First-principles data

- chalcopyrite CuGaSe2 in I-42d, (110) surface, 5.9 Å film: MACE-MPA-0 (machine-learned potential) surface energy 0.3 J m-2
- orthorhombic ZnGeN₂(100) in Pna2₁, 5.4 Å thick: PET-MAD-S 1.6+D3(BJ) (machine-learned potential) surface energy 1.9 J m-2
- ε-FeSi(001), 8.8 Å thick: PET-MAD-S 1.6 (machine-learned potential) surface energy 2.7 J m-2
- CsCl-type LiAg(110) in Pm3̄m, 8.9 Å thick: r2SCAN meta-GGA surface energy 0.7 J m-2